First-principles data

Within rev-vdW-DF2, triclinic C₁₀H₄Cl₅NO₂S (P1̄, No. 2) (remark: doubtful) is found to have an effective mass of electrons of 5.52 m0.
Within SevenNet-0 (machine-learned potential), Pb2RuTaO6 (P4/mmm) (at 10 GPa) is found to have an atomic volume of 13 Å³/atom.
Within HSE, rhombohedral La₂CaSiO₆ (R3̄, No. 148) is found to have an atomic volume of 12 Å³/atom.
Within MACE-MPA-0 (machine-learned potential), ZnTa2O6 (P42/mnm) is found to have a formation energy of -2.7 eV atom⁻¹.
Within r²SCAN, orthorhombic MoTa₂O₈ (Cmm2, No. 35) is found to have a ρ_calc of 6.377 g/cc, a mean NN distance of 1.877 Å, a unit-cell parameter a of 3.792 Å, a b of 20.64 Å, a c-axis lattice parameter of 3.898 Å and an average of the 5 shortest interatomic distances from the Ta site of 1.951 Å.
beta-KrF₂ (at 2 GPa) was studied in HSE06+D3, where its computed smallest direct gap equals 5.312 eV and its hole effective mass (harmonic mean over directions) equals 1.857 m0.
Within r²SCAN, tetragonal InAlAgLiS₄ (I4̄, No. 82) is found to have a hole effective mass (harmonic mean over directions) of 1.577 m0, a Hill shear modulus of 19.87 GPa, a modulus of elasticity (Hill average) of 52.92 GPa, an elastic constant C11 of 68.73 GPa and an elastic constant C12 of 42.35 GPa.
Within r²SCAN, brookite (TiO₂) (-1.5% biaxial strain in the (001) plane) is found to have a largest Ti–ligand distance in the first coordination shell of 2.053 Å and a (001) out-of-plane strain of 1.500 %.
Within MACE-MPA-0 (machine-learned potential), Nb5Pb (Cmmm) is found to have an atomic volume of 19 Å³/atom.
orthorhombic PF₃ (Ama2, No. 40) was studied in LDA (remark: doubtful), where its hole effective mass (harmonic mean over directions) equals 6.261 m0.
Within rVV10, CI2Se4 (Pna21) (remark: doubtful: it relaxed to a cell whose proportions differ from the given one's by over 8%) is found to have a computed bandgap energy of 1.1 eV.
Within r²SCAN, Al₂ZnO₄ spinel (-1% uniaxial strain along [110]) is found to have an energy difference ΔE with respect to the unstrained lattice of 0.931 meV atom⁻¹ and a uniaxial stress σ (positive in tension) of -2.976 GPa.